Computed values

## Sr3SSe2 (Immm)
DFT (r2SCAN) results
minimum optical phonon frequency ω_min at the Γ point (imaginary modes negative): 91.07 cm^-1
direction-averaged lattice contribution to the thermal conductivity at 300 K: 7.989 W/(m·K)
direction-averaged lattice contribution to the thermal conductivity at 300 K with every element isotopically pure: 8.176 W/(m·K)

## Ga4PBi3 (R3m)
DFT-PBEsol results
minimum optical phonon frequency ω_min at the Γ point (imaginary modes negative): 26.18 cm^-1

## SnW3S7Se (P3m1)
rVV10 results
minimum optical phonon frequency ω_min at the Γ point (imaginary modes negative): 11.68 cm^-1

## Ga5InAs6 (P31m), -1.5% uniaxial deformation along [11-20]
DFT-PBEsol results
minimum optical phonon frequency ω_min at the Γ point (imaginary modes negative): 49.45 cm^-1

## SnCs2BrCl3I2 (Fmm2), +1% biaxial strain parallel to (100)
DFT (r2SCAN) results
minimum optical phonon frequency ω_min at the Γ point (imaginary modes negative): 10.17 cm^-1
average ε∞: 3.238
polarization-averaged long-wavelength refractive index: 1.799

## Zn4CaTe5 (I-4m2)
DFT (r2SCAN) results
minimum optical phonon frequency ω_min at the Γ point (imaginary modes negative): 21.09 cm^-1
average ε∞: 6.951
polarization-averaged long-wavelength refractive index: 2.637

## AuY2LiO2Te2 (P-4m2), +0.8% uniaxial deformation along [100]
HISS results
minimum optical phonon frequency ω_min at the Γ point (imaginary modes negative): 33.84 cm^-1

## Si3P4 (P63/m)
PET-OMat-S (machine-learned potential) results
minimum optical phonon frequency ω_min at the Γ point (imaginary modes negative): -113.5 cm^-1

## AgBa2LiBr6 (R3)
DFT-PBEsol results
minimum optical phonon frequency ω_min at the Γ point (imaginary modes negative): 43.92 cm^-1
average ε∞: 3.819
polarization-averaged long-wavelength refractive index: 1.954
birefringence (ne − no): -0.031

## InAgAuCu (I-4m2), lattice fixed to that of PdAuAgIn
DFT (r2SCAN) results
minimum optical phonon frequency ω_min at the Γ point (imaginary modes negative): 80.24 cm^-1

## W2Zr2C3 (R-3m)
DFT-PBEsol results
minimum optical phonon frequency ω_min at the Γ point (imaginary modes negative): 80.33 cm^-1
ρab (phonon-limited, 300 K): 46.36 μΩ cm
phonon-limited resistivity along the c axis at 300 K: 64.45 μΩ cm
electron-phonon coupling constant λ: 0.666
conduction-electron mean free path at 300 K: 4.254 nm

## ScCuSe2 (R-3m)
DFT (r2SCAN) results
minimum optical phonon frequency ω_min at the Γ point (imaginary modes negative): 62.96 cm^-1

## RhFe2V (I4/mmm)
DFT-PBEsol results
remark: doubtful
minimum optical phonon frequency ω_min at the Γ point (imaginary modes negative): 167.7 cm^-1

## HgCu2GeTeSSe2 (P1)
PET-OMAD-S (machine-learned potential) results
minimum optical phonon frequency ω_min at the Γ point (imaginary modes negative): 33.84 cm^-1

## Pd3Fe2Mn (P4/mmm), lattice fixed to that of MnFe2Co3
hybrid DFT (HSE06) results
remark: doubtful: the result may have an error that comes from the set-up or the analysis
minimum optical phonon frequency ω_min at the Γ point (imaginary modes negative): -171.6 cm^-1

## PtNb5 (Cmmm)
MACE-MPA-0 (machine-learned potential) results
minimum optical phonon frequency ω_min at the Γ point (imaginary modes negative): 81.01 cm^-1

## Sb2S3 (R-3m)
rVV10 results
minimum optical phonon frequency ω_min at the Γ point (imaginary modes negative): 49.64 cm^-1

## GaGe2Sb (I-42d)
DFT (r2SCAN) results
minimum optical phonon frequency ω_min at the Γ point (imaginary modes negative): 64.73 cm^-1

## LiSrP (P-6m2), -2.4% biaxial strain in the (11-20) plane
AM05 results
minimum optical phonon frequency ω_min at the Γ point (imaginary modes negative): 145.0 cm^-1

## Rb2SeF4Br2 (I4/mmm)
vdW-DF3-opt2 results
minimum optical phonon frequency ω_min at the Γ point (imaginary modes negative): -27.57 cm^-1

## TiN, -1% biaxial strain parallel to (111)
DFT (LDA) results
minimum optical phonon frequency ω_min at the Γ point (imaginary modes negative): 563.7 cm^-1

## PdCaTe (F-43m)
rVV10 results
minimum optical phonon frequency ω_min at the Γ point (imaginary modes negative): 92.84 cm^-1

## L12 Pt3Ni
DFT (r2SCAN) results
minimum optical phonon frequency ω_min at the Γ point (imaginary modes negative): 119.3 cm^-1

## GaVF6 (R-3)
hybrid DFT (HSE06) results
minimum optical phonon frequency ω_min at the Γ point (imaginary modes negative): 100.5 cm^-1

## TaNi2Si2 (I4/mmm)
N12 results
minimum optical phonon frequency ω_min at the Γ point (imaginary modes negative): 135.6 cm^-1

## GaAgZr (F-43m)
DFT-PBEsol results
minimum optical phonon frequency ω_min at the Γ point (imaginary modes negative): 167.1 cm^-1

## ordered Cd0.25Zn0.75S0.75Se0.25 (R3m), [0001]–[11-20] shear strain: +1.5%
DFT-PBEsol results
minimum optical phonon frequency ω_min at the Γ point (imaginary modes negative): 41.14 cm^-1

## InCuTe2 (I-42d), -0.5% biaxial strain parallel to (110)
DFT-PBEsol results
minimum optical phonon frequency ω_min at the Γ point (imaginary modes negative): 47.37 cm^-1

## Ag2MgGeSe4 (I-4), +1.6% strain along [100], no Poisson relaxation
DFT-PBEsol results
minimum optical phonon frequency ω_min at the Γ point (imaginary modes negative): 22.76 cm^-1

## β-As2Te3 (R-3m), +1.6% biaxial strain parallel to (0001)
PET-OMAD-S+D3(BJ) (machine-learned potential) results
minimum optical phonon frequency ω_min at the Γ point (imaginary modes negative): 63.86 cm^-1

## LaBN2 (R-3m), -1.5% biaxial strain in the (10-10) plane
DFT-PBEsol results
minimum optical phonon frequency ω_min at the Γ point (imaginary modes negative): 212.9 cm^-1
direction-averaged lattice contribution to the thermal conductivity at 300 K: 15.79 W/(m·K)
κph(300 K) perpendicular to the c axis: 16.04 W/(m·K)
c-axis lattice thermal conductivity at 300 K: 15.30 W/(m·K)
direction-averaged lattice contribution to the thermal conductivity at 300 K with every element isotopically pure: 15.84 W/(m·K)

## Ag2RbFrTe2 (P-3m1), [11-20]–[1-100] shear strain: +3.38%
PET-MAD-S 1.6 (machine-learned potential) results
minimum optical phonon frequency ω_min at the Γ point (imaginary modes negative): 31.99 cm^-1